According to r2SCAN meta-GGA, CuInTiSe3 (P21/m) has an Im ε_inter at ħω = 0.5 eV of 5.0, an Im ε_inter at ħω = 0.75 eV of 6.2, an Im ε_inter at ħω = 1 eV of 8.1, an Im ε_inter at ħω = 1.25 eV of 7.6, an Im ε_inter at ħω = 1.5 eV of 12 and an Im ε_inter at ħω = 2 eV of 14.
At the r2SCAN meta-GGA level, monoclinic AgSnGeO5 (C2/c) shows an avg. Bader charge (Ag) of 1.06 e, an avg. Bader charge (Sn) of 2.64 e, an avg. Bader charge (Ge) of 2.48 e and an avg. Bader charge (O) of -1.24 e.
At the r2SCAN+U level, trirutile Cr2MoO6 shows a m*_DOS (electrons) of 1.3 m₀, a N_C (300 K) of 3.7e+19 per cm³, an energy separation to the next conduction band of the same spin of 0.32 eV, a hole effective mass of 5.3 m₀, a valence band DOS mass of 13 m₀ and an effective density of states for holes at T = 300 K of 1.1e+21 per cm³.
At the r2SCAN meta-GGA level, orthorhombic Nb2Mn4Si5 (Ibam) shows an elastic stiffness constant C11 of 333 GPa, an elastic stiffness constant C12 of 91.4 GPa, an elastic stiffness constant C13 of 51.0 GPa, an elastic stiffness constant C22 of 335 GPa, an elastic stiffness constant C23 of 68.4 GPa and an elastic stiffness constant C33 of 311 GPa.